With HSE06 hybrid DFT, we obtain for the complex formed by a substitutional Zr impurity at the Hf site and a substitutional Sc impurity at the Hf site in baddeleyite-type hafnium oxide (remark: the host may rearrange around Sc_Hf(+1)) a binding energy (positive if they attract) (Fermi level at the host's own trapped hole's level) of 0.01 eV.